First-principles data

crystal, case, functional, remark, vertical ionization energy [eV], adiabatic ionization energy [eV], vertical electron affinity [eV], adiabatic electron affinity [eV], anion vertical detachment energy [eV]
gaseous BPhCl2, name: dichloro(phenyl)borane, ωB97M-V//ωB97X-D3(BJ), not checked against measurements, 9.50, 9.22, 0.45, 0.70, 0.83